Within GGA-PBEsol, a (101)-oriented surface of BaAl₂Si₂ (I4/mmm) (12.0 Å slab) is found to have an electron work function of 4.20 eV. Within r²SCAN, a (010)-oriented surface of Ca₃Ni₂Ga₃ (C2/m) (6.1 Å slab) is found to have an electron work function of 3.55 eV. A (110) film of VWFe2 (about 8 Å thick, with Ru for the outermost Fe) was studied in WC, where its electron work function equals 4.67 eV. A neutral S vacancy (next to 1 Hf and 2 Zr) in a sheet of HfZrS4 (24-atom cell) was studied in HSE, where its electron work function equals 4.81 eV. A (100)-oriented surface of NiZn₁₃ (C2/m) (10.4 Å slab) was studied in HSE, where its electron work function equals 4.46 eV. Within GGA-PBEsol, the (010) surface of YWO4 (Cmmm) (13.8 Å film) is found to have an electron work function of 3.86 eV. A (0001)-oriented surface of Pd₃AuBi₆Sb₂ (R3̄) (4.0 Å slab) was studied in MS-B86bl (remark: doubtful: the cells may differ in a second way, such as a distortion that only some of them made, so their differences needn't come from the stated change), where its electron work function equals 3.82 eV. A (001)-oriented surface of Sc₂TaNbGe₂ (P4̄m2) (14.7 Å slab) was studied in HSEsol, where its electron work function equals 2.59 eV. A (100)-oriented surface of Ca₂PtAu (P2₁/m) (10.8 Å slab) was studied in GGA-PBEsol, where its electron work function equals 2.59 eV. Within r²SCAN, a (112̄0)-oriented surface of Ru₂Ni₂Cu₃ (R3m) (6.4 Å slab) (remark: doubtful) is found to have an electron work function of 4.44 eV. A (110) film of ZnAl₃ (roughly 8 Å in thickness, a {100} face of the cubic parent, outermost aluminum substituted with cadmium) was studied in GGA-PBEsol (remark: doubtful), where its electron work function equals 4.30 eV. A substitutional Mo impurity at the Ta site (site 1 of 3) in a sheet of Ta₅S₈ (1 out of 10) was studied in GGA-PBEsol, where its electron work function equals 5.79 eV.